Computed values

formula  symmetry  case  theory  remark  result
hydrogenated amorphous silicon carbonitride (SiCN:H) with 21% H (modelled as Si46N32C26H28)  -  reaction Si-C + H2 → Si-H + H-C of one molecule with one Si-C bond, at one 1.91 Å bond picked as typical, with the attacked Si bonded to 2 N and 2 C, and the leaving C to 1 H and 3 Si at angles of 97°, 112° and 127° to the bond  rev-vdW-DF2 on r2SCAN+rVV10 geometries  barely checked against measurements; the glass is a bond-switching model; other bonds change too; this glass's gap and easiest reactions may be those of defects; probably about 0.2 eV too low, to judge by coupled cluster on molecules  relative TS energy ΔE<sub>TS</sub> (w.r.t. the gas-phase reactant and guest-free glass) 2.72 eV; activation energy relative to the molecule's lowest-energy state next to the bond 2.79 eV
HfO<sub>2</sub>  Pca2<sub>1</sub>, orthorhombic  defect pair of O-site N and Hf-site Zr, charge +1, at a 3-fold site of O, C1 symmetry, local vibrational mode: the only one  PBEsol at r2SCAN's lattice  its lab check passed, but had no case like this; the structure may be metastable in r2SCAN; may lie within the host's longitudinal optical band  harmonic vibrational frequency 809 cm^-1
4H-SiC  P63mc  Pt on Si's site, 4H polytype, charge -1, spin 3/2, on the hexagonal site of Si, about C3v symmetry, nucleus: C with 4 Si at 1.87 to 1.89 Å, 4.77 Å from the atom with the most spin, mean of 9 alike  r2SCAN on HSE06 geometries  in a test radical the isotropic part was over 25% off the all-electron value  A<sub>iso</sub>(¹³C) 6.75 MHz; b(¹³C) (where A∥ = a + 2b) 1.09 MHz
AlN(10-10) passivated with a single OH on every outermost Al and a single H on every outermost N  -  etch step *Al + *OH + HF(g) + HF(g) → *Al-F + HF(g) + H2O(g) (HF turning OH into H2O, with a second HF as the proton's relay), 0.93 nm² cell  HSE06-D3(BJ)//r2SCAN+rVV10  not checked against measurements; the surface is metastable, as it has a lower form  ΔE<sub>ads</sub> of the co-adsorbed reactant pair (negative if favorable) -1.46 eV; ΔE<sub>rxn</sub> with reactants and products at infinite separation -0.38 eV; net energy change from separated reactants to separated products at the best site located -0.38 eV; adsorbed product complex energy with respect to the isolated reactants -1.25 eV; ΔE<sub>des</sub> for removal of both gas-phase products 0.87 eV